Calculated properties

r²SCAN run on single Si vacancy in the near-interface region of SiO2 on (111)-oriented Si, 0.9 Å into the Si from interface 1, at a site bonded to 1 O + 3 Si (remark: one site in one model; one charge is only metastable; includes a wider rearrangement of the stack; the carrier is trapped on other atoms nearby; its rebonding leaves an atom further out short of a bond; the same calculation in HSE06 missed its lab check) finished: -1/-2 CTL with respect to the VBM of Si = 1.33 eV
HSE06 run on interstitial O near the interfaces of HfO2 over SiO2 on Si(110), 4.0 Å into the amorphous HfO2 from interface 3, the second interface of SiO2 with HfO2, bonded to 2 Hf + 1 O at charge 0, bonded to 3 Hf at charge -2 (remark: one site in one model; one charge is only metastable; the defect moves or rebonds away from this site; its depth differs with its charge; this method missed its lab check) finished: 0/-2 CTL with respect to the VBM of Si = -1.42 eV, trap depth below the Si conduction band, 0/-2 transition = 2.54 eV, thermodynamic transition level ε(0/-2) relative to the valence band maximum of amorphous HfO2 = 1.29 eV, conduction band minimum of amorphous HfO2 minus the (0/-2) charge transition level = 4.27 eV, thermodynamic transition level ε(0/-2) relative to the valence band maximum of amorphous SiO2 = 1.83 eV, conduction band minimum of amorphous SiO2 minus the (0/-2) charge transition level = 5.65 eV